At the r2SCAN+U level, hexagonal CsVF3 (P6_3/mmc) shows a calculated bandgap of 3.10 eV.

Measurements on CaSnO3 (perovskite type, Pnma) find a density of 5.572 g/cm³ (X-ray cell volume). According to DFT-r2SCAN, ilmenite-type CaSnO3 has a mass density of 5.14 g/cm³ and a cohesive energy of the solid of 5.26 eV/atom.